DFT results

formula	case	functional	remark	energy of adsorption, negative when adsorption is favorable [eV]
NF$_3$ adsorbate on Si–CH$_3$-functionalized α-cristobalite SiO$_2$(101) (Si–CH$_3$: 4.9 nm⁻²)	not dissociated, surface concentration 0.61E14 cm-2	RPBE-D3//r2SCAN+rVV10	not checked against measurements; at best metastable, as a reacted form is lower in r2SCAN+rVV10	-0.10